Computed values

| Crystal | Symmetry | Functional | Remark | Alloy formation enthalpy from the P42/mmc parent compounds NiO and NiSe [meV atom⁻¹] |
|---|---|---|---|---|
| Ni₂OSe | Fmmm, no. 69 | HISS | doubtful: the cell and its end members may not have kept one structure | 371.1 |